First-principles data

When a C atom (in a molecule with no bond to the surface; bonded to 3 H and N; one of 2 alike) of intact adsorbed 1,3-dimethylimidazol-2-ylidene on α-cristobalite SiO2(101) with 2.4 OSiMe3 and 2.4 OH per nm² (coverage 0.61 per nm²) is calculated with r2SCAN ΔSCF on r2SCAN+rVV10 geometries (remark: its lab check passed, but had no case like this; one of several forms of this termination), the core-level C 1s binding energy (from the vacuum level of the adsorbate-free surface, calibrated to one measured line) is 291.19 eV.